Computed values

With r²SCAN, we obtain for Y3Pd20P6 [Fm-3m] an unscreened plasma energy of the conduction electrons of 2.82 eV, a −ε′/ε″ (633 nm) of 0.13, a solar absorptance of an opaque sample of 45 %, a visible light transmittance of a 10 nm film of 35 % and an avg. Im ε_inter for λ from 800 to 2500 nm of 36.